Simulation summary

When PtVO4(110) (I41md, No. 109) (2 O termination above PtV, from the bulk band edges) is calculated with HSE06 hybrid DFT, the CBM depth below vacuum is 5.15 eV.

When β-ReCl4(010) (Cl termination above Cl, from the bulk band edges) is calculated with r2SCAN+rVV10, the CBM depth below vacuum is 5.28 eV.

When CaBiO3(10-1) (P21/c, No. 14) (O termination above O and O, from the bulk band edges) is calculated with r2SCAN meta-GGA, the CBM depth below vacuum is 3.96 eV.

When the (110) surface of K4OBr2 (I4/mmm) (ending in half a plane of K over K2OBr2, from the bulk band edges) is calculated with r2SCAN+rVV10, the CBM depth below vacuum is 0.51 eV.